RPBE//rev-vdW-DF2 gives Rh(MeCp) adsorbed on Rh(211) precovered with 5.6 O per nm² (in-plane cell area 1.07 nm²) (remark: the same calculation in rev-vdW-DF2 missed its lab check on clean surfaces; an adsorbate's ring lies on the surface, and has nearly left its metal; the search may have missed a lower arrangement of the layer; it binds differently on the clean surface) an adsorption energy penalty vs. the clean surface (positive = weaker binding) of 0.60 eV.